Compound; Space group; Case; Functional; Remark; Mean electron mass [m_e]
ilmenite-type MgSnO3; R-3; -; GGA-PBE; -; 0.30
Al3AsSb2; P3m1; -; PBEsol+D3(BJ); -; 0.12
tetragonal PbTiO3; -; -; vdW-DF-cx; doubtful; 1.05
TiSiC2; P3m1; -; GGA-PBEsol; doubtful; 0.26
SrPbTi2O6; Pmm2; -; r²SCAN; doubtful; 0.75
Cs2Sn2Cl3Br3; P4mm; -; r²SCAN; -; 0.17
ScPb2SbO6; Fm-3m; -; r²SCAN; -; 0.31
InAl3P4; P3m1; +3% biaxial strain in the (11-20) plane; GGA-PBE; -; 0.41
BaPbSn2O6; P4/mmm; -; revPBE+D3; -; 0.21
MgHgZnTe3; Imm2; -2% uniaxial strain along [010]; PBEsol+U; -; 0.07
Cs4ZnCl6; Im-3m; -; GGA-PBE; -; 0.52
YSc2GaN4; I4/mmm; -; r2SCAN+SOC; -; 0.34